crystal & symmetry & system & theory & remark & E$_{f}$ [eV] \\
\hline
ZrTi4VN6 & P1 & neutral Ti vacancy (site 4 of 4), 36-atom cell, from the pure elements & mBEEF & doubtful: it includes the strain energy of another functional's geometry & 2.03 \\